{"compound": "Al₂O₃ with an amorphous structure", "system": "reaction Al-O + HBr → Al-Br + H-O of one molecule with one Al-O bond, at one 1.88 Å bond picked for a low transition state, with the attacked Al bonded to 5 O, and the leaving O to 3 Al at angles of 94° and 131° to the bond", "method": "r2SCAN+rVV10", "remark": "a learned potential made the glass; other bonds change too; the molecule falls apart with no barrier; the attacked bond doesn't fully break", "zero-point correction to the reaction energy (from the free gas and the empty glass) [eV]": 0.16}
{"compound": "NH₃ on the bare rhodium (111) surface", "system": "coverage 1.01 per nm², intact", "method": "RPBE", "shortest bond from adsorbate N to surface Rh [Å]": 2.19}
{"compound": "Zn at the [11̄00](112̄2) STGB in hcp Ru (tilt axis [11̄00], boundary plane (112̄2))", "system": "one solute atom per 0.95 nm²", "method": "DFT (PBEsol)", "remark": "the same calculation in r2SCAN missed its lab check", "segregation energy from a substitutional site in bulk Ru (negative if bound) (most stable site) [eV]": -0.36}
{"compound": "polar orthorhombic (Pca21) Hf0.5Zr0.5O2 with Ti on 6.25% of the cation sites", "system": "(001) film at -3% biaxial strain, one quasi-random Hf15Zr15Ti2O64 cell, single domain, axis 1 the long one and 3 along the polarization as counted from fluorite", "method": "DFT (PBEsol)", "remark": "not checked against measurements", "elastic constant C44 [GPa]": 88, "elastic constant C55 [GPa]": 102, "elastic constant C66 [GPa]": 153}
{"compound": "reaction Ir(EtCp)(chd)* → Ir(cyclo[C(CHCH3)CHCHCHCH])(chd)* + H* on Ir(111) precovered with 1.2 (EtCp) per nm²", "system": "1.61 nm² cell, chd: 1,3-cyclohexadiene", "method": "rev-vdW-DF2", "C-H distance in the transition state (breaking bond) [Å]": 1.47, "magnitude of the transition state's imaginary frequency (rigid slab) [cm-1]": 838, "net Bader charge on the adsorbate in the transition state [e]": 0.11, "zero-point correction to the forward barrier [eV]": -0.08}
{"compound": "α-cristobalite SiO2(101) with 4.9 single silanols per nm²", "system": "band of the bend of OH bonded to Si (mixed with the Si-O stretch of OH bonded to Si; 6 modes per cell) at the reacting site after the step O-H* + MoOCl4 → O-MoOCl3* + HCl, 1.6 nm² cell", "method": "DFT (PBEsol)", "remark": "not checked against measurements; the product may have lower forms", "infrared intensity (per cell, field normal to the surface) [km/mol]": 140}
{"compound": "an O vacancy with added H near the interface of amorphous SiO2 on amorphous InGaZnO4 (model 2)", "system": "1.8 Å into the amorphous SiO2 from interface 2", "method": "DFT (r2SCAN)", "remark": "one site in one model; the passivant doesn't stay bonded at the defect; its depth differs with its charge; not checked against measurements", "binding energy (positive if bound) relative to interstitial H 5.0 Å into the amorphous SiO2 (Fermi level at the VBM of amorphous InGaZnO4) [eV]": 0.16, "binding energy (positive if bound) relative to interstitial H 5.0 Å into the amorphous SiO2 (Fermi level at mid-gap of amorphous InGaZnO4) [eV]": 0.16}
{"compound": "LuAu₃", "space_group": "Pmmn, #59", "system": "r2SCAN structure, axes a < c < b", "method": "DFT (r2SCAN)", "product ρλ of resistivity and mean free path (constant mean free path, along a) [×10⁻¹⁶ Ω m²]": 13.6, "product ρλ of resistivity and mean free path (constant mean free path, along b) [×10⁻¹⁶ Ω m²]": 12.4, "product ρλ of resistivity and mean free path (constant mean free path, along c) [×10⁻¹⁶ Ω m²]": 18.2, "product ρλ of resistivity and mean free path (constant mean free path, from the conductivity's mean over directions) [×10⁻¹⁶ Ω m²]": 14.4}
{"compound": "BN", "space_group": "F-43m", "system": "vacancy of B next to interstitial H, in its lowest form at each charge", "method": "DD-r2SCAN", "remark": "not checked against measurements", "relaxation volume (charge 0) [Å³]": 2.2, "slope of the formation energy with tensile biaxial strain in the (001) plane (charge 0) [meV/%]": -89, "slope of the formation energy with tensile strain under uniaxial stress along [110] (charge 0, minimum over orientations) [meV/%]": -63, "slope of the formation energy with tensile strain under uniaxial stress along [110] (charge 0, maximum over orientations) [meV/%]": -27}
{"compound": "stack of MoS2, WS2 and WS2 (bottom to top) in AbA BcB CaC stacking", "system": "sites lettered from the bottom, anions in capitals, strained to a common lattice", "method": "rev-vdW-DF2", "remark": "not checked against measurements", "spacing between the facing atomic planes of layers 1 and 2 (from the bottom) [Å]": 3.036, "spacing between the facing atomic planes of layers 2 and 3 (from the bottom) [Å]": 3.049}
{"compound": "gas-phase dissociative ionization e⁻ + Me2C=CH2 → CH3CCH2 + CH3⁺ + 2 e⁻", "system": "parent molecule: isobutene", "method": "r2SCAN-D4//ωB97X-D3(BJ)", "thermochemical threshold energy at 0 K [eV]": 13.97}
{"compound": "diamond cubic Si", "space_group": "Fd-3m", "system": "In on Si's site next to In on Si's site, charge -1, spin 1/2, about D3d symmetry", "method": "hybrid DFT (HSE06)", "net spin on all the In atoms [electrons]": 0.52, "net spin on all the Si atoms [electrons]": 0.48}
{"compound": "4H-SiC (P63mc) with a substitutional P concentration of 1.3×10²¹/cm³ (2.78% of Si lattice sites)", "system": "periodic array of neutral dopants, site beside 4 C (quasi-cubic), at the undoped r2SCAN lattice, site symmetry 3m, no spin-orbit coupling", "method": "DFT (r2SCAN)", "remark": "the same calculation in HSE06 missed its lab check; another form is close in energy, and other methods may prefer it", "optical effective mass of the electrons [m_e]": 0.452, "unscreened plasma energy [eV]": 2.03}
{"compound": "Te substitutional at the Se site of freestanding single-layer 1T-ZrSe₂", "method": "dielectric-dependent range-separated hybrid r2SCAN", "remark": "no stable state was found at the charge between them; a charge is only barely stable; such values missed their lab check", "transition level above valence band (+2/0) [eV]": 0.05, "transition level below conduction band (+2/0) [eV]": 1.77, "transition level relative to the vacuum level (+2/0) [eV]": -6.45}
{"compound": "gaseous SbCl3(SMe2)", "method": "PBE0-D3(BJ)", "dipole moment [D]": 5.10, "HOMO energy [eV]": -7.15, "theoretical HOMO-LUMO gap [eV]": 5.42, "zero-point energy [kJ/mol]": 211.5, "standard entropy at 298 K [J/(mol K)]": 477, "harmonic wavenumber of the strongest infrared band [cm-1]": 329}
{"compound": "surface reaction H₂* + Cl* → HCl* + H* on the Si-terminated CoSi₂(111) surface", "method": "r2SCAN+rVV10//rev-vdW-DF2", "remark": "the same calculation in rev-vdW-DF2 missed its lab check", "activation barrier from the separately adsorbed reactants [eV]": 1.16}
{"compound": "fluorinated m-HfO₂(1̄11) slab with 18.3 F atoms per nm² of surface", "system": "surface Hf atom (bonded to 5 F, and to F of the adsorbate; 0.1 Å above the adsorbate-free surface's top heavy atom) beside reacted F2 (split into 2 × F (on Hf)), coverage 0.76 per nm²", "method": "r2SCAN ΔSCF on r2SCAN+rVV10 geometries", "remark": "its lab check passed, but had no case like this; the surface is metastable, as it has a lower form; its calibration, in a metal, may not carry over; other products may be lower; less sure for a transition metal in a compound", "core-level Hf 4f7/2 binding energy (from the vacuum level of the adsorbate-free surface, calibrated to one measured line) [eV]": 25.92}
{"compound": "amorphous InGaZnO4", "system": "O atom (bonded to 1 In, 1 Ga and 2 Zn; 2.97 Å from the defect) at an O vacancy holding one H (charge +1; as H on metal; the missing O was bonded to 1 In and 2 Zn; nearest metals Zn at 2.0 Å, In at 2.1 Å, Zn at 2.3 Å, Ga at 2.8 Å and Ga at 3.0 Å)", "method": "DFT (r2SCAN)", "remark": "not checked against measurements; a learned potential made the glass; without the cell's charged background, about 0.2 eV higher per unit of positive charge; with the core hole its sign may differ", "initial-state O 1s binding-energy shift (relative to its element's mean in the defect-free film) [eV]": -0.12, "initial-state O 1s binding-energy shift (relative to the same atom without the defect) [eV]": 0.11}
{"compound": "isolated Sn atom dissolved in sp²-bonded a-BN", "system": "charge +2, mean over cells' lowest sites", "method": "DFT (r2SCAN)", "remark": "this method missed its lab check; the glass is a bond-switching model", "distance from Sn to its nearest atom [Å]": 2.09}
{"compound": "gaseous Mo(CO)6⁺", "system": "doublet, cation of: hexacarbonylmolybdenum", "method": "ωB97X-D3(BJ)", "zero-point energy [eV]": 1.323}
{"compound": "MoO₂(CH₃)I* + H* → MoO₂I* + CH₄* step on the (321) surface of Mo", "method": "optB88-vdW//rev-vdW-DF2", "remark": "the same calculation in rev-vdW-DF2 missed its lab check; only an estimate, as no saddle converged", "activation barrier from the separately adsorbed reactants [eV]": 1.55}
{"compound": "B4 zinc monoxide", "system": "palladium in an interstitial position (Pdᵢ)", "method": "r2SCAN with HSE06 band edges", "remark": "a lower state may be missing", "zero phonon line (electron capture at charge +2) [eV]": 1.60, "relaxation energy (electron capture at charge +2) [eV]": 1.38, "mean phonon energy (electron capture at charge +2) [meV]": 28, "classical barrier to nonradiative capture (electron capture at charge +2) [eV]": 0.01}
{"compound": "asymmetric grain boundary in MnP-type NiSi with boundary planes (3 2̄ 5) and (4̄ 1 5̄) and a misorientation angle of 96°", "method": "DFT (r2SCAN)", "remark": "a lower structure may exist", "excess volume per area [Å]": 0.15, "shortest Si-Si distance [Å]": 2.47, "shortest Si-Ni distance [Å]": 2.20, "shortest Ni-Ni distance [Å]": 2.40}
{"compound": "Mg₃In", "space_group": "P6₃/mmc, #194", "system": "r2SCAN structure", "method": "HSE06 + Boltzmann transport with a constant mean free path", "remark": "the same calculation in r2SCAN missed its lab check; the mean Hall coefficient's sign depends on the scattering that is assumed", "ordinary weak-field Hall coefficient at 295 K (negative if electron-like) (field along a) [×10⁻¹⁰ m³/C]": -1.01, "ordinary weak-field Hall coefficient at 295 K (negative if electron-like) (field along c) [×10⁻¹⁰ m³/C]": -3.27, "ordinary weak-field Hall coefficient at 295 K (negative if electron-like) (averaged over directions) [×10⁻¹⁰ m³/C]": -1.76}
{"compound": "HCl on fluorinated cubic bixbyite In₂O₃(111) with F_br at 3.4 nm⁻²", "system": "coverage 0.56 per nm², intact", "method": "r2SCAN+rVV10", "remark": "not checked against measurements; at best metastable, as a reacted form is lower in r2SCAN+rVV10", "adsorption energy (negative if bound) [eV]": -0.25}
{"compound": "clean TiN(100)", "system": "Cl atom (bonded to Si, and to Ti of the surface; one of 3 alike) of intact adsorbed SiHCl3, coverage 0.86 per nm²", "method": "PBEsol ΔSCF on r2SCAN+rVV10 geometries", "remark": "not checked against measurements; at best metastable, as a reacted form is lower", "core-level Cl 2p3/2 binding-energy shift (relative to Cl bonded to Si in gaseous SiHCl3, after adding the adsorbate-free surface's work function) [eV]": -3.92}
{"compound": "carborundum", "space_group": "P6₃mc, #186", "system": "P on C's site at the stacking fault (4,1) on (0001), 4H polytype, Zhdanov numbers counted towards the Si face, charge +1, relative to its cubic site in the bulk on the polar fault's lower-energy side", "method": "r2SCAN (VASP)", "remark": "not checked against measurements; uncertain by about 0.005 eV from the potential step across the fault", "site energy (0.3 Å from the fault's middle towards the anion face, in cubic stacking) [eV]": 0.098, "site energy (2.2 Å from the fault's middle towards the cation face, in cubic stacking) [eV]": 0.157, "site energy (2.8 Å from the fault's middle towards the anion face, in cubic stacking) [eV]": 0.005, "site energy (4.7 Å from the fault's middle towards the cation face, in hexagonal stacking) [eV]": 0.137, "site energy (10.4 Å from the fault's middle towards the anion face, in hexagonal stacking) [eV]": 0.010}
{"compound": "gas-phase electron-impact dissociative ionization Sb(CF₃)Cl₂ + e⁻ → CF₃⁺ + SbCl₂ + 2e⁻", "method": "ωB97M-V//ωB97X-D3(BJ)", "remark": "not checked against measurements", "thermochemical threshold energy at 0 K [eV]": 11.22}
{"compound": "surface decomposition of Co(PF₃)* to Co* + PF₃* over Co(0001)", "method": "r2SCAN+rVV10//rev-vdW-DF2", "remark": "the same calculation in rev-vdW-DF2 missed its lab check; a bond is so stretched that an adsorbate may be little more than its pieces; a ligand is bound by another atom than usual; no saddle, as the path falls straight to the products; the top lies below the separated reactants or products", "energy of the proposed path's top above the adsorbed reactant [eV]": -0.02}
{"compound": "clean Ge(001) 2×1", "system": "neutral B atom on Ge's site, 1.28 nm² cell", "method": "r2SCAN+rVV10", "remark": "includes a rearrangement of the surface", "mean length of the B atom's bonds to the host (in the second atomic layer) [Å]": 2.13}
{"compound": "amorphous Si3N4 with 4.3 NH2 and 4.3 NH per nm²", "system": "tetrakis(dimethylamido)titanium adsorbed on a full inhibitor layer of acetic acid (bound by AcOH + NH2* → C2H3O2* + NH3; 4.3 per nm²), 1.16 nm² cell, gas at 10 Pa", "method": "transition-state theory on HSE06-D3(BJ)//r2SCAN+rVV10", "remark": "not checked against measurements; one patch of a glass that a learned potential made; the slab has a lower form; with estimated vibrations", "log10 of the equilibrium fractional coverage by the intact molecule, ignoring reactions (250 °C)": -7.7}
{"compound": "the gas-phase dissociation CuH(acac) → CuH + acac", "system": "acac: acetylacetonato", "method": "B2GP-PLYP-D3(BJ)//ωB97X-D3(BJ)", "remark": "not checked against measurements", "bond dissociation energy at 0 K [eV]": 2.12}